Calculated properties

Q: What does phonons at Γ and the response to a field (r2SCAN+rVV10) give for chalcopyrite CuGaTe2?
A: The static dielectric constant εs (AMSET input) is 13.3 and the effective energy of the polar optical phonons is 25 meV.

Q: What does phonons at Γ and the response to a field (r2SCAN+rVV10) give for monoclinic ScB3O6 [C2]?
A: The static dielectric constant εs (AMSET input) is 6.9 and the effective energy of the polar optical phonons is 71 meV.

Q: What does phonons at Γ and the response to a field (r2SCAN) give for orthorhombic Mg4CdSe5 [Cmc2_1] (temperature: 900, bands: hse06, carriers: electrons, doping: 19)?
A: The static dielectric constant εs (AMSET input) is 7.2 and the effective energy of the polar optical phonons is 35 meV.

Q: What does phonons at Γ and the response to a field (r2SCAN+rVV10) give for cubic HgCd3Se4 [P-43m]?
A: The static dielectric constant εs (AMSET input) is 13.2 and the effective energy of the polar optical phonons is 16 meV.

Task: estimate the phonons at Γ and the response to a field (r2SCAN) result for tetragonal Mg2HgCdS4 [I-42m].
Answer: static dielectric constant εs (AMSET input) 9.3 and effective energy of the polar optical phonons 29 meV

Task: estimate the phonons at Γ and the response to a field (r2SCAN) result for GaAlAsP [R3m].
Answer: static dielectric constant εs (AMSET input) 11.1 and effective energy of the polar optical phonons 47 meV

Q: What does phonons at Γ and the response to a field (r2SCAN) give for tetragonal CuMg2GaSe4 [I-4] (temperature: 600, bands: hse06, carriers: electrons, doping: 19)?
A: The static dielectric constant εs (AMSET input) is 8.4 and the effective energy of the polar optical phonons is 36 meV.

Q: What does phonons at Γ and the response to a field (r2SCAN) give for monoclinic TlBrF [Pm]?
A: The static dielectric constant εs (AMSET input) is 11.7 and the effective energy of the polar optical phonons is 15 meV.